At the r2SCAN level, CoFe2Ge (P4/mmm, tetragonal) (remark: doubtful) shows a formation energy per atom of -0.1 eV/atom.
At the vdW-DF2 level, ordered In0.6Al0.4As0.4Sb0.6 (Cm, monoclinic) (remark: doubtful: it includes the strain energy of another functional's geometry) shows a formation energy per atom of -0.2 eV/atom.